formula	case	functional	remark	mean harmonic wavenumber weighted by IR intensity [cm-1]
Q³ α-cristobalite SiO₂(101) surface (4.9 SiOH nm⁻²)	band of the Si-O stretch of OH bonded to Si (mixed with the motion of the slab's own bonds; 2 modes per cell) at the reacting site after the step O-HfCl3* + tBuOH → O-HfCl2(OtBu)* + HCl (earlier: HfCl4 binds at O-H and loses Cl as HCl), cell area 1.6 nm²	rev-vdW-DF2	such values missed their lab check in r2SCAN+rVV10; the product may have lower forms	939